DFT-PBEsol run on AuRhNb (#107) (remark: without LO-TO splitting) finished: highest optical phonon frequency at Γ = 204 cm-1
DFT (r2SCAN) run on Co3Si (#225), neutral silicon-on-cobalt antisite defect (Si_Co) (next to 8 Co), 32-site supercell finished: density of states N(E) averaged over approximately E_F ± 0.4 eV = 0.584 states/eV per atom, spin polarization near the Fermi level = -40.76 %, total spin magnetic moment of the cell = 29.71 μB, max. atomic spin moment m_s = 1.746 μB
DFT (r2SCAN) run on Si5GeC4 (#44) finished: heat of formation = -0.04 eV atom⁻¹
hybrid DFT (HSE06) run on Mo3TiSe8 (#25), arsenic-on-selenium substitution (As_Se) (site 3 of 4), 1-in-16 replacement finished: density of states N(E) averaged over approximately E_F ± 0.4 eV = 0.329 states/eV per atom
GAM run on Cu6NiRh (#123) finished: density of states N(E) averaged over approximately E_F ± 0.4 eV = 0.746 states/eV per atom
BEEF-vdW run on Nb2TiPtS8 (#156), neutral vacancy on the niobium sublattice (V_Nb) (site 1 of 2), 36-site supercell finished: density of states N(E) averaged over approximately E_F ± 0.4 eV = 0.422 states/eV per atom
SCAN+rVV10 run on Sn2YMg (#139), (100) facet, thickness t = 9.0 Å (remark: doubtful: it includes the strain energy of another functional's geometry) finished: surface energy γ = 0.89 J m-2
hybrid DFT (HSE06) run on ZnNi3Ta2 (#194), (10-10) facet, thickness t = 4.2 Å finished: E_vac − E_F = 4.05 eV